DFT results

formula & case & functional & remark & result \\
\hline
clean (100) surface of TiN & reaction Mo(cht)(CO)3 → Mo(cht)(CO)2* + CO* (and then CO leaves to the gas; Mo(cht)(CO)3 = tricarbonyl(cycloheptatriene)molybdenum) at a full inhibitor layer of ethanol (bound by EtOH → C2H5O* + ½ H2; 6.7 per nm²), less one molecule per cell,, 1.78 nm² of surface per supercell & rev-vdW-DF2//r2SCAN+rVV10 & not checked against measurements; from a constrained structure, not a true saddle & transition-state energy (relative to the separated reactants) 1.44 eV; activation barrier (from the adsorbed state) 1.97 eV; shift of the transition-state energy by the inhibitor (inhibited less uninhibited surface, each at its best site) 2.02 eV \\
pristine Cu(111) & reaction Cu(hfac)2 → Cu(hfac)* + hfac* (Cu(hfac)2 = bis(hexafluoroacetylacetonato)copper) at a full inhibitor layer of aniline (bound by aniline → C6H6N* + ½ H2; 5.4 per nm²), less one molecule per cell,, 1.48 nm² of surface per supercell & r2SCAN+rVV10 & not checked against measurements; a lower path may exist; from a constrained structure, not a true saddle; other bonds change too & transition-state energy (relative to the separated reactants) 4.30 eV; shift of the transition-state energy by the inhibitor (inhibited less uninhibited surface, each at its best site) 6.16 eV \\
amorphous HfO2 with 6.7 OH per 100 Å² of surface & reaction O-H* + ZrCp(NMe2)3 → O-Zr(C5H5)(NMe2)2* + HNMe2 (ZrCp(NMe2)3 = (cyclopentadienyl)tris(dimethylamido)zirconium) at a full inhibitor layer of aniline (bound by aniline + OH* → C6H6N* + H2O; 4.2 per nm²), 1.19 nm² of surface per supercell & rev-vdW-DF2//r2SCAN+rVV10 & not checked against measurements; a surface atom is drawn up, over an unknown barrier; from a constrained structure, not a true saddle; one patch of a glass that a learned potential made & transition-state energy (relative to the separated reactants) 1.36 eV; activation barrier (from the adsorbed state) 2.01 eV \\
bare W(110) & reaction C4H10N* + H2 → BuNH2 + H* at a full inhibitor layer of butylamine (bound by BuNH2 → C4H10N* + ½ H2; 6.1 per nm²), 1.48 nm² cell & optB88-vdW//r2SCAN+rVV10 & r2SCAN+rVV10 missed its lab check on layers' densities and losses; a higher saddle may lie on the way & transition-state energy (relative to the separated reactants) 0.62 eV; largest barrier from a minimum on the path itself 1.83 eV \\
dehydrated a-SiO2 (1.4 free OH nm⁻², strained and exposed Si) & reaction O-H* + HfCl4 → O-HfCl3* + HCl at a full inhibitor layer of (dimethylamino)trimethylsilane (bound by SiMe3(NMe2) → SiC3H9* + C2H6N*; 0.7 per nm²), 1.45 nm² of surface per supercell & rev-vdW-DF2//r2SCAN+rVV10 & not checked against measurements; one patch of a glass that a learned potential made; the slab has a lower form & transition-state energy (relative to the separated reactants) -0.22 eV; activation barrier (from the adsorbed state) 0.56 eV; shift of the transition-state energy by the inhibitor (inhibited less uninhibited surface, each at its best site) -0.01 eV; reaction energy (from the separated reactants to the adsorbed products) -0.57 eV; reaction energy (from the separated reactants to the separated products) -0.32 eV \\
pristine Ru(0001) & reaction Ru(tmm)(CO)3 → Ru(tmm)(CO)2* + CO* (Ru(tmm)(CO)3 = tricarbonyl(trimethylenemethane)ruthenium) at a full inhibitor layer of p-toluidine (bound by toluidine → C7H8N* + ½ H2; 1.9 per nm²), 1.57 nm² of surface per supercell & rev-vdW-DF2//r2SCAN+rVV10 & not checked against measurements; from a constrained structure, not a true saddle; the inhibitors move aside, over an unknown barrier; the top may be a constrained point on the way into the layer & transition-state energy (relative to the separated reactants) 0.75 eV; shift of the transition-state energy by the inhibitor (inhibited less uninhibited surface, each at its best site) 4.09 eV \\